DFT results

MgAu(110)/tungsten diselenide (0001) interface by r2SCAN+rVV10 with HSE06 band edges (remark: this method failed a lab check: a barrier's change between two metals on one substrate) -> n-type Schottky barrier 0.41 eV, p-type Schottky barrier 1.01 eV